First-principles data

| Formula | Space group | System | Method | Remark | Result |
|---|---|---|---|---|---|
| amorphous ternary oxide containing indium and zinc in a mole ratio of 2 to 1 | - | In atom (with a share of the trapped electrons; neighbours O at 2.12, 2.14, 2.21, 2.21 and 2.38 Å; nearest metal In at 2.81 Å; 4.39 Å from the defect) at interstitial H (charge -1; as a hydroxyl; nearest metals In at 2.4 Å, In at 2.5 Å, In at 2.6 Å, Zn at 2.6 Å and In at 2.9 Å) | LAK on r2SCAN geometries | such values missed their lab check, which had only other elements; a learned potential made the glass; the structure isn't a minimum in HSE06; it may ionize in a larger cell; metals trap two of the electrons, and in HSE06 such forms are almost never as stable as charge +1; includes a lasting rearrangement of the glass | C_Q(¹¹⁵In) 131 MHz; EFG tensor asymmetry 0.25 |
| reaction NiCl2(g) + SiH(CH3)3(g) → Ni(s) + SiCl(CH3)3(g) + HCl(g) | - | - | ωB97M(2) with measured sublimation enthalpies | the same calculation in ωB97M-V missed its lab check | change in enthalpy on reaction, ΔH, at 298 K -2.08 eV |
| Ru(10-10) with 1.1 Cl per nm² on its terrace | - | etch step *RuO + *Cl → RuOCl(g) (the Ru is an adatom, and takes Cl from the terrace), 0.92 nm² cell | r2SCAN+rVV10 | r2SCAN+rVV10's magnetism here may be an artefact; the open-shell product is less sure | ΔZPE for the step to the separated products -0.04 eV |
| amorphous In-Ga oxide (In:Ga = 3:1) | - | O atom (bonded to 3 In and 1 Ga; 3.88 Å from the defect) at interstitial H (charge -1; as H on metal; nearest metals Ga at 1.7 Å, In at 2.0 Å, Ga at 2.6 Å, In at 3.6 Å and Ga at 3.7 Å) | LAK on r2SCAN geometries | such values missed their lab check; a learned potential made the glass; usually not the lowest form at this charge | ¹⁷O NMR quadrupolar coupling parameter C_Q 2.37 MHz |
| ZnTe | F-43m | vacancy–phosphorus defect pair (V_Te–P_Te), most stable configuration of each charge state | DFT-r2SCAN | not checked against measurements | relaxation volume in charge state +1 with the Fermi level at the valence band maximum 5.1 Å³; V_rel (q = +1, EF = CBM) 21.3 Å³; min. slope of formation energy vs. (001) biaxial tensile strain across orientational variants of the defect, q = +1, EF = VBM -24 meV/%; maximum dE_f/dε over defect orientations for biaxial tensile strain in the (001) plane, q = +1, EF at the VBM -10 meV/%; rate of change of the formation energy with uniaxial-stress tensile strain along [110], q = +1, Fermi energy at the valence band edge, lowest value over orientations -18 meV/%; formation energy change per unit tensile strain under [110] uniaxial stress, highest value over orientations, q = +1, EF at the valence band maximum -5 meV/% |
| amorphous 10:1:1 indium-gallium-zinc oxide | - | O atom (neighbours In at 2.05 Å (which has 4 O), In at 2.11 Å (5 O), In at 2.23 Å (5 O); 2.37 Å from the defect) at an O vacancy holding one H (charge -1; as H on metal; the missing O was bonded to 4 In; nearest metals In at 1.7 Å, In at 1.9 Å, In at 2.6 Å, In at 2.6 Å and In at 4.0 Å) | HSE06 ΔSCF on r2SCAN geometries | not checked against measurements; a learned potential made the glass; it may ionize in a larger cell; metals trap two of the electrons, and in HSE06 such forms are almost never as stable as charge +1; without the cell's charged background, about 0.2 eV higher per unit of positive charge | O 1s BE shift vs. mean O BE of the defect-free film 0.01 eV |
| hexagonal La2O3 | P-3m1 | cobalt at the lanthanum position | DFT-r2SCAN | - | Bader charge of the Co atom in charge state -3 0.27 e |
| amorphous ternary oxide containing indium and zinc in a mole ratio of 5 to 1 | - | In atom (bonded to 5 O; to 6 O without the defect; 2.26 Å from the defect) at an O vacancy with one H 2.8 Å away (charge -1; as H on metal; the missing O was bonded to 3 In; the metals nearest to the vacant site are In at 1.5 Å, In at 1.9 Å, In at 2.3 Å, In at 2.8 Å and In at 3.4 Å) | HSE06 on r2SCAN geometries | such values missed their lab check, which had only other elements; a learned potential made the glass; metals trap two of the electrons, and in HSE06 such forms are almost never as stable as charge +1 | C_Q(¹¹⁵In) -145 MHz |
| orthorhombic antipolar Hf0.5Zr0.5O2 (space group No. 61, Pbca) containing europium on 12.5% of its cation sites and charge-balancing oxygen vacancies on 3.12% of its O sites | - | σ = 0, single SQS configuration, Hf14Zr14Eu4O62 | r2SCAN+rVV10 | not checked against measurements | total energy difference with respect to the polar Pca2_1 polymorph -1.5 meV per formula unit |
| silicon-germanium bond oxidation by an aqueous etchant of H2O2 plus NH3 in the SiH(GeH3)2-GeH3 cluster used to model SiGe | - | stepwise oxidation by 1 molar preassociated etchant with 3 added explicit waters | ωB97M-V/C-PCM//B3LYP-D4 | this method missed its lab check | ΔG(separated reactants → reactant complex) at 25 °C 39.5 kJ mol⁻¹; ΔG_TS1 relative to the sum of the isolated reactants (Si–O bond making, T = 25 °C) 66.8 kJ mol⁻¹; ΔG(INT) vs. separated reactants (adduct, 25 °C) 56.8 kJ mol⁻¹; Gibbs free energy of TS2 (Ge–O bond formation, Si–Ge and O–O bond cleavage) relative to the separated reactants at 25 °C 83.0 kJ mol⁻¹; free energy of the product complex with respect to the isolated reactants at 25 °C -374.6 kJ mol⁻¹ |
| gaseous Co(C12H28NSi2)2 (C12H28NSi2 has SMILES CC(C)(C)C(=C[Si](C)(C)C)[N-][Si](C)(C)C) | - | from the crystal with space group C2/c, 2 formula units per primitive cell | r2SCAN on an unrelaxed geometry taken from a crystal | - | E[S = 3/2] − E[S = 1/2] 136 kJ mol⁻¹; E[S = 5/2] − E[S = 1/2] 445 kJ mol⁻¹ |
| amorphous ternary oxide containing indium and zinc in a mole ratio of 1 to 5 | - | hydroxyl's H at interstitial H (charge -1; with two electrons trapped on metals) | LAK on r2SCAN geometries | such values missed their lab check, which had only other elements; a learned potential made the glass; most sites may ionize in a larger cell; some sites include a lasting rearrangement of the glass; most sites are probably less stable than at charge +1 | mean absolute value of C_Q(H-2) over the 11 sites where its O neighbour is bonded to 3 Zn 0.227 MHz |
| bulk PbF2 | Fm-3m | etch reaction PbF2(s) + C2H6(g) → PbF(C2H5)(g) + HF(g) | HSE06-D3(BJ)//r2SCAN+rVV10 | only r2SCAN+rVV10 has a lab check's verdict | overall reaction energy per removed atom 3.96 eV |
| β-Si3N4 (0001) surface without adsorbates | - | O atom (in C5HF6O2; bonded to C, and to Si of the surface; one of 2 alike) of reacted hexafluoroacetylacetone (enol) (split into C5HF6O2 (on N and Si) and H (on N)), coverage 0.67 × 10¹⁴ cm⁻² | r2SCAN ΔSCF on r2SCAN+rVV10 geometries | not checked against measurements; the surface is metastable, as it has a lower form; other products may be lower | shift in O 1s binding energy from O bonded to C in gaseous Hhfac -1.27 eV; initial-state part of the O 1s shift (relative to O bonded to C in gaseous Hhfac) -0.21 eV; final-state effect on the O 1s binding-energy shift with respect to O bonded to C in gaseous hexafluoroacetylacetone -1.06 eV |
| wurtzite AlN(0001) film sandwiched between two Pt(111) electrodes under short-circuit boundary conditions | - | 8 cation planes thick, fcc Pt strained to fit the film, abrupt single-domain model, with 1/3 H added for each outermost cation at its top interface, polarized away from the top interface | r2SCAN+rVV10 | not checked against measurements; an electrode reconstructed; an electrode reconstructed in the reference capacitor | change in electron barrier height at the top interface relative to the stoichiometric interface -0.13 eV |
| MgZnO2 (Pmc21) with 12.5% of the Mg sites occupied by Si (2.6×10²¹ cm⁻³) | - | ordered alloy, neutral dopants in a periodic supercell, undoped r2SCAN lattice parameters, without SOC | HSE06 on r2SCAN geometries | not checked against measurements | εF − εc for the undoped host with a jellium background at matched electron concentration 2.433 eV |
| amorphous In-Ga-Zn oxide (In:Ga:Zn = 1:1:2) | - | O atom (of a hydroxyl; neighbours Ga at 1.90 Å (which has 4 O), In at 2.22 Å (6 O), In at 2.47 Å (6 O); H at 1.038 Å; 1.04 Å from the defect) at interstitial H (charge -1; as a hydroxyl; nearest metals Ga at 2.3 Å, Ga at 2.4 Å, In at 2.8 Å, In at 2.8 Å and Zn at 2.9 Å) | LAK on r2SCAN geometries | such values missed their lab check; a learned potential made the glass; it may ionize in a larger cell; metals trap two of the electrons, and in HSE06 such forms are almost never as stable as charge +1; includes a lasting rearrangement of the glass | ¹⁷O NMR quadrupolar coupling parameter C_Q 4.02 MHz; EFG tensor asymmetry 0.39 |
| extra H atom at an interstitial site near the amorphous La2O3/amorphous HfO2 interface | - | depth of 0.1 Å in amorphous La2O3 from interface 1, 1 O neighbor(s) in charge state +1, 1 Hf and 2 La neighbor(s) in charge state -1 | DFT-HSE06 | one site in one model; the H stays a proton, with its electrons on the stack's own atoms | net spin magnetic moment in charge state 0 1 Bohr magnetons; nearest-neighbor distance of the H atom, to O, charge state 0 0.966 Å; IAO partial charge on H (charge state 0) 0.37 e; maximum Hirshfeld spin moment on a single atom (Hf), charge state 0 0.31 Bohr magnetons |
| hydroxylated (0001) surface of wurtzite ZnO with 5.6 bridging OH groups per nm² | - | O atom (bonded to C, and to Zn of the surface; accepting an H bond from O) of intact adsorbed HCOOH, coverage 0.92 × 10¹⁴ cm⁻² | r2SCAN ΔSCF on r2SCAN+rVV10 geometries | the slab has an unscreened polarization field; the slab's own field lowers the top's lines by roughly 0.2 eV against the substrate's; at best metastable, as a reacted form is lower; a bond of the surface opens | BE(O 1s) relative to E_vac of the surface prior to adsorption (single-line experimental calibration) 534.40 eV; ΔEB(O 1s) relative to the substrate line 1.12 eV; initial-state component of the O 1s binding energy shift with respect to the substrate line -0.19 eV |
| an N vacancy with added H near the interface of Al2SiO5 on GaN(0001) | - | 0.8 Å into the GaN from interface 2, the N face, (000-1), of GaN against Al2SiO5 | DFT-HSE06 | one site in one model; its depth differs with its charge | net spin magnetic moment in charge state 0 0.00 Bohr magnetons; nearest-neighbor distance of the H atom, to Si, charge state 0 1.451 Å; IAO partial charge on H (charge state 0) -0.22 e |
| the reaction Ni(CH2CHCH2)(Cp)* → Ni(cyclo[CCHCHCHCH])(CH2CHCH2)* + H* on Ni-terminated δ-Ni2Si(100) (axes b < a < c) | - | - | harmonic transition-state theory on RPBE//rev-vdW-DF2 | an adsorbate's ring lies on the surface, and has nearly left its metal; close to its periodic image, so may depend on the cell's size; the barrier may be too low, as DFT didn't follow the whole path | log10(k1/s⁻¹), forward step, T = 200 °C -1.9; log10(k1/s⁻¹), forward step, T = 300 °C 0.8; log10(k1/s⁻¹), forward step, T = 400 °C 2.7; log10(k_rev/s⁻¹) at 300 °C, per site at unit coverages -0.1 |
| SiC | F-43m | Cu_Si substitutional defect at a 90° Shockley partial with C core, Burgers vector 1/6⟨112⟩, line along ⟨110⟩, glide plane (111), core structure: glide set, with the double-period reconstruction, one defect per 12.3 Å of line | DFT-r2SCAN | - | distance between copper and its closest atom in the bulk, charge 0 2.00 Å; Löwdin charge of Cu in the bulk, charge state 0 1.11 e; m_Hirshfeld(Cu) in the bulk, q = 0 0.74 Bohr magnetons; ΔV_rel (bulk, q = 0) 3.1 Å³ |
| Mn at the Σ3 (112)[1-10] symmetric tilt grain boundary in fcc Cu | - | 1.6 solute atoms per nm² | DFT-PBEsol | the same calculation in r2SCAN missed its lab check | minimum segregation energy over all sites, relative to the most stable bulk Cu site (negative if bound) -0.09 eV |
| rutile GeO2 (P42/mnm) with Nb on 6.25% of the Ge sites (2.2×10²¹ cm⁻³) | - | periodic array of neutral dopants, at the undoped r2SCAN lattice, no spin-orbit coupling | HSE06 on r2SCAN geometries | not checked against measurements | niobium character of the conduction band edge 0.5 %; difference in conduction band edge energy between spin channels (minority minus majority) 0.013 eV |